Computed values

Compound	System	Theory	Hirshfeld charge on Rh in the product [e]
gas-phase oxidative addition of SiH2Cl2 at Rh(hfac)(CO) to form RhH(SiHCl2)(hfac)(CO)	hfac: hexafluoroacetylacetonate	ωB97X-D3(BJ)	0.29